{"compound": "LiEuGaS3", "space_group": "C2/m", "method": "r²SCAN+U, with Eu²⁺ and U = 5 eV", "lowest-lying empty 4f level position calculated with r2SCAN + Hubbard U [eV]": 10.8, "highest filled 4f level in r2SCAN+U [eV]": 0.5}